{"compound": "SiHCl3 on Ni/Si-terminated NiSi(111) with 1.7 preadsorbed CH2CHCH2 per nm²", "system": "1.16 nm² cell", "method": "optB88-vdW//rev-vdW-DF2", "remark": "the same calculation in rev-vdW-DF2 missed its lab check on clean surfaces", "adsorption energy E_ads (negative = bound) [eV]": -0.58, "change in E_ads with respect to the pristine surface (positive = less strongly bound) [eV]": -0.08}
{"compound": "NH2 on fluorinated α-Al2O3(1-102) with 8.2 nm⁻² terminal F and 8.2 nm⁻² bridging F", "system": "coverage 0.82 per nm², intact", "method": "r²SCAN+rVV10", "remark": "not checked against measurements; the surface is metastable, as it has a lower form; a bond of the surface opens", "adsorption energy (negative if bound) [eV]": -2.08}
{"compound": "TiCpCl3 adsorbed on Al-terminated Al3Ti(110) precovered with 2.9 CH3CH(CH2)CH3 per nm²", "system": "1.4 nm² cell", "method": "optB88-vdW//rev-vdW-DF2", "remark": "the same calculation in rev-vdW-DF2 missed its lab check on clean surfaces; the program warned about an electronic state; the search may have missed a lower arrangement of the layer", "adsorption energy E_ads (negative = bound) [eV]": -1.16, "change in E_ads with respect to the pristine surface (positive = less strongly bound) [eV]": -0.09}
{"compound": "SiMe3Cl adsorbed on AlN(0001), with OH on three in four of the top Al atoms and H2O on the rest", "system": "coverage 1.00 per nm², intact", "method": "r²SCAN+rVV10", "remark": "not checked against measurements; the slab has an unscreened polarization field; the surface is metastable, as it has a lower form", "adsorption energy (negative if bound) [eV]": -0.46}
{"compound": "CH4 on Al/Co-terminated CoAl(110) with 6.6 preadsorbed Al(CH3) per nm²", "system": "0.91 nm² cell", "method": "optB88-vdW//rev-vdW-DF2", "remark": "the same calculation in rev-vdW-DF2 missed its lab check on clean surfaces", "adsorption energy E_ads (negative = bound) [eV]": -0.14, "change in E_ads with respect to the pristine surface (positive = less strongly bound) [eV]": 0.01}
{"compound": "O3 on Cl-precovered Ru(0001) (5.9 Cl/nm²)", "system": "1.02 nm² cell", "method": "RPBE//rev-vdW-DF2", "remark": "the same calculation in rev-vdW-DF2 missed its lab check on clean surfaces; an adsorbed state may be short-lived; it may split as it lands", "adsorption energy E_ads (negative = bound) [eV]": -1.86}
{"compound": "RuCp2 adsorbed on α-cristobalite SiO2(101) with 4.9 NH2 per nm²", "system": "coverage 0.61 per nm², intact", "method": "r²SCAN+rVV10", "remark": "not checked against measurements; the surface is metastable, as it has a lower form", "adsorption energy (negative if bound) [eV]": -0.78}
{"compound": "HCl on Si-terminated PtSi(011) (cell axes b < a < c) pre-covered with 7.6 Pt/nm²", "system": "1.58 nm² cell", "method": "rev-vdW-DF2", "remark": "this method missed its lab check on clean surfaces; an adsorbed state may be short-lived; the layer has a lower arrangement that the search missed", "adsorption energy E_ads (negative = bound) [eV]": -0.36}
{"compound": "Ta(NtBu)(NEt2)3 adsorbed on Ge(100)-(2×1), with one OH and one H on each dimer, and every OH on the same side of the row", "system": "coverage 0.39 per nm², intact", "method": "ωB97M-V//r²SCAN+rVV10", "remark": "not checked against measurements; at best metastable, as a reacted form is lower in r2SCAN+rVV10", "adsorption energy (negative if bound) [eV]": -1.13}
{"compound": "O2 adsorbed on (111)-oriented iridium after prior adsorption of 1.9 C₅H₅ groups per nm²", "system": "1.61 nm² cell", "method": "r²SCAN+rVV10//rev-vdW-DF2", "remark": "the same calculation in rev-vdW-DF2 missed its lab check on clean surfaces; an adsorbed state may be short-lived; the layer has a lower arrangement that the search missed", "adsorption energy E_ads (negative = bound) [eV]": -1.64}
{"compound": "C2H4 adsorbed on the Rh(100) surface", "method": "RPBE//rev-vdW-DF2", "remark": "the same calculation in rev-vdW-DF2 missed its lab check", "adsorption energy E_ads (negative = bound) [eV]": -0.66, "formation energy with CH4(g) and H2(g) as reference states [eV]": 1.76}
{"compound": "CF2 adsorbed on graphite(0001)", "system": "coverage 0.77 per nm², intact", "method": "r²SCAN+rVV10", "remark": "not checked against measurements", "adsorption energy (negative if bound) [eV]": -0.23}
{"compound": "SiH3N(CH3)2 on Co/Si-terminated CoSi(100) with 3.4 preadsorbed N(CH3)2 per nm²", "system": "1.17 nm² cell", "method": "rev-vdW-DF2", "remark": "this method missed its lab check on clean surfaces; the layer rearranges into a higher form than its reference, and a lower one may exist; it may split as it lands", "adsorption energy E_ads (negative = bound) [eV]": -1.16}
{"compound": "CoCp(CO)2 adsorbed on a free monolayer of h-BN", "system": "coverage 0.74 per nm², intact", "method": "HSE06-D3//r²SCAN+rVV10", "remark": "not checked against measurements", "adsorption energy (negative if bound) [eV]": -0.53}
{"compound": "Ru(acac)2(CO)2 adsorbed on Al-terminated RuAl(100) precovered with 1.9 CH3CH(CH2)CH3 per nm²", "system": "1.61 nm² cell, acac: acetylacetonate", "method": "r²SCAN+rVV10//rev-vdW-DF2", "remark": "the same calculation in rev-vdW-DF2 missed its lab check on clean surfaces", "adsorption energy E_ads (negative = bound) [eV]": -4.42, "change in E_ads with respect to the pristine surface (positive = less strongly bound) [eV]": 0.04}
{"compound": "MeOH adsorbed on bare anatase TiO2(001)", "system": "coverage 0.78 per nm², intact", "method": "HSE06-D3//r²SCAN+rVV10", "remark": "the real surface's reconstruction is left out; the surface is metastable, as it has a lower form; at best metastable, as a reacted form is lower in r2SCAN+rVV10", "adsorption energy (negative if bound) [eV]": -1.05}
{"compound": "pyridine adsorbed on bare GaP(110)", "system": "coverage 0.80 per nm², intact", "method": "HSE06-D3//r²SCAN+rVV10", "remark": "the same calculation in r2SCAN+rVV10 missed its lab check", "adsorption energy (negative if bound) [eV]": -1.51}
{"compound": "Ta(CH3)3Cl2 adsorbed on the CH3-precovered Si-terminated TaSi2(10-12) surface (6.5 CH3/nm²)", "system": "1.53 nm² cell", "method": "RPBE//rev-vdW-DF2", "remark": "the same calculation in rev-vdW-DF2 missed its lab check on clean surfaces; the surface itself rearranges", "adsorption energy E_ads (negative = bound) [eV]": 0.39}
{"compound": "MoF6 adsorbed on bare β-Si3N4(0001)", "system": "coverage 0.67 per nm², intact", "method": "r²SCAN+rVV10", "remark": "not checked against measurements; partly dissociated, with a bond stretched by over 18%; the gap nearly closes, so it's sensitive to the cell and method; the surface is metastable, as it has a lower form; at best metastable, as a reacted form is lower in r2SCAN+rVV10", "adsorption energy (negative if bound) [eV]": -1.80}
{"compound": "acetylacetone (enol) adsorbed on fluorinated bixbyite Y2O3(111), with 9.3 F per nm²", "system": "coverage 0.52 per nm², intact", "method": "rev-vdW-DF2//r²SCAN+rVV10", "remark": "not checked against measurements; one of several forms of this termination; at best metastable, as a reacted form is lower in r2SCAN+rVV10", "adsorption energy (negative if bound) [eV]": -0.91}
{"compound": "AlEt3 adsorbed on aminated monoclinic HfO2(001), with 3.8 bridging NH2 and 3.8 bridging OH per nm²", "system": "coverage 0.95 per nm², intact", "method": "rev-vdW-DF2//r²SCAN+rVV10", "remark": "not checked against measurements; counts from the monomer, though the vapour can be largely dimers; the surface is metastable, as it has a lower form", "adsorption energy (negative if bound) [eV]": -1.44}
{"compound": "AlMe2(OiPr) adsorbed on a free monolayer of WSe2", "system": "coverage 0.66 per nm², intact", "method": "ωB97M-V//r²SCAN+rVV10", "remark": "not checked against measurements; counts from the monomer, though the vapour can be largely dimers", "adsorption energy (negative if bound) [eV]": -0.79}
{"compound": "ZrCl4 adsorbed on bare Si(111), with adatoms and rest atoms (2×2)", "system": "coverage 0.65 per nm², intact", "method": "HSE06-D3//r²SCAN+rVV10", "remark": "the same calculation in r2SCAN+rVV10 missed its lab check; partly dissociated, with a bond stretched by over 18%; at best metastable, as a reacted form is lower in r2SCAN+rVV10", "adsorption energy (negative if bound) [eV]": -1.69}
{"compound": "SiHCl3 adsorbed on the CH2CHCH2-precovered Si-terminated CoSi2(111) surface (6.3 CH2CHCH2/nm²)", "system": "1.12 nm² cell", "method": "optB88-vdW//rev-vdW-DF2", "remark": "the same calculation in rev-vdW-DF2 missed its lab check on clean surfaces; the surface itself rearranges; the search may have missed a lower arrangement of the layer", "adsorption energy E_ads (negative = bound) [eV]": -0.59, "change in E_ads with respect to the pristine surface (positive = less strongly bound) [eV]": -0.09}
{"compound": "PH3 adsorbed on bare rutile GeO2(110)", "system": "coverage 0.93 per nm², intact", "method": "ωB97M-V//r²SCAN+rVV10", "remark": "not checked against measurements; depends on the slab's thickness", "adsorption energy (negative if bound) [eV]": -1.16}
{"compound": "SiH2Cl2 adsorbed on Ni-terminated δ-Ni2Si(100) (axes b < a < c) precovered with 13.4 Si per nm²", "system": "1.05 nm² cell", "method": "rev-vdW-DF2", "remark": "this method missed its lab check on clean surfaces", "adsorption energy E_ads (negative = bound) [eV]": -0.43}
{"compound": "SiHCl3 adsorbed on Si-terminated NbSi2(10-12) precovered with 16.9 Nb per nm²", "system": "1.53 nm² cell", "method": "RPBE//rev-vdW-DF2", "remark": "the same calculation in rev-vdW-DF2 missed its lab check on clean surfaces; the surface itself rearranges; the layer rearranges into a lower form than its reference; an adsorbed state may be short-lived; it may split as it lands; the layer is metastable", "adsorption energy E_ads (negative = bound) [eV]": -0.19}
{"compound": "CH3CH2I adsorbed on Mo(110) precovered with 10.7 CO per nm²", "system": "1.12 nm² cell", "method": "optB88-vdW//rev-vdW-DF2", "remark": "the same calculation in rev-vdW-DF2 missed its lab check on clean surfaces", "adsorption energy E_ads (negative = bound) [eV]": -0.35, "change in E_ads with respect to the pristine surface (positive = less strongly bound) [eV]": 1.06}
{"compound": "MoCl5 adsorbed on Si-terminated tetragonal MoSi2(112) precovered with 6.5 CH3 per nm²", "system": "1.24 nm² cell", "method": "r²SCAN+rVV10//rev-vdW-DF2", "remark": "the same calculation in rev-vdW-DF2 missed its lab check on clean surfaces; the surface itself rearranges; includes a transfer of charge that depends on the cell, and is probably overstated; it may split as it lands; the layer has a lower arrangement that the search missed; may include a further rebuilding of the surface", "adsorption energy E_ads (negative = bound) [eV]": -1.69}
{"compound": "ZrCl4 on OH/H-terminated GaN(10-10), one OH per top Ga and one H per top N", "system": "coverage 1.01 per nm², intact", "method": "r²SCAN+rVV10", "remark": "not checked against measurements", "adsorption energy (negative if bound) [eV]": -2.49}
{"compound": "H2O2 on the fluorinated rutile SnO2(110) surface carrying 4.7 terminal and 4.7 bridging F atoms per nm²", "system": "coverage 0.78 per nm², intact", "method": "rev-vdW-DF2//r²SCAN+rVV10", "remark": "not checked against measurements; the gap nearly closes, so it's sensitive to the cell and method; depends on the slab's thickness", "adsorption energy (negative if bound) [eV]": -0.66}
{"compound": "O3/H:4H-SiC(000-1), with each top-layer C bonded to a single H", "system": "coverage 1.02 per nm², intact", "method": "rev-vdW-DF2//r²SCAN+rVV10", "remark": "not checked against measurements; the gap nearly closes, so it's sensitive to the cell and method", "adsorption energy (negative if bound) [eV]": -0.58}